AgCrO4 (No. 62) was studied in r²SCAN+U, where its bulk elastic modulus equals 41 GPa.